DFT results

alpha-quartz silicon(IV) oxide (P3_221), (N_O + B_Si) complex, charge -1, spin 1/2, about C1 symmetry, nucleus: O with 1 B at 1.47 Å and 1 Si at 1.58 Å, 2.43 Å from the atom with the most spin / HSE06 / ¹⁷O HFC principal value A_ii (lowest in magnitude): 0.25 MHz / principal component of A(¹⁷O) with the second-largest magnitude: 0.72 MHz / ¹⁷O A-tensor eigenvalue of largest magnitude: -12.1 MHz / A_iso^core(¹⁷O): 3.14 MHz
monoclinic hafnium(IV) oxide (P2_1/c), Ta_Hf center, charge 0, spin 1/2, about C1 symmetry, nucleus: O with 1 Ta at 2.15 Å and 3 Hf at 2.15 to 2.24 Å, 2.15 Å from the atom with the most spin / HSE06 / ¹⁷O HFC principal value A_ii (lowest in magnitude): 4.05 MHz / principal component of A(¹⁷O) with the second-largest magnitude: 5.62 MHz / ¹⁷O A-tensor eigenvalue of largest magnitude: -6.65 MHz / A_iso^core(¹⁷O): 1.52 MHz